First-principles data

r2SCAN predicts that La₆RuIr₂Pd [R3] has a minimum La–Ru interatomic distance of 2.82 Å, a minimum La–Ir interatomic distance of 2.91 Å and a minimum La–Pd interatomic distance of 2.98 Å. r2SCAN predicts that Zr₆FeAg₂ [P6̄2m] has a minimum Zr–Fe interatomic distance of 2.54 Å and a minimum Zr–Ag interatomic distance of 2.98 Å. r2SCAN predicts that Ni₂IrZn [Pmm2] has a minimum Ni–Ir interatomic distance of 2.52 Å and a minimum Ni–Zn interatomic distance of 2.53 Å. r2SCAN predicts that La3Ni2Pd2Ge4 [Immm] has a minimum Ni–Ge interatomic distance of 2.37 Å, a minimum Pd–Ge interatomic distance of 2.50 Å, a minimum La–Ni interatomic distance of 3.19 Å and a minimum La–Ge interatomic distance of 3.25 Å.